DFT results

Task: estimate the PBEsol (partly with r2SCAN force constants) + T-matrix and Boltzmann transport result for P on N's site in β-Si3N4 (P63/m) (6h N site, charge +1, 1 unpaired electron, no free-carrier scattering, averaged over directions) (remark: the same calculation in r2SCAN missed its lab check on dopants that give free carriers; the defect's scattering is probably a little low; leaves out scattering by the defect's spin or reorientation; rough, as it's largely extrapolated to long waves; this method makes the pure crystal's conductivity far too high; rough, as an atom is too loosely held to be harmonic).
Answer: lattice thermal conductivity at 300 K (1e21 defects/cm³) 20.8 W/(m K)